Task: estimate the PET-MAD-S 1.6 (machine-learned potential) result for ordered AlP$_{0.5}$Sb$_{0.5}$ (R3m, #160) (biaxially strained by +1.6% in the (0001) plane).
Answer: lowest zone-centre optic mode frequency (negative when imaginary) 75.49 cm^-1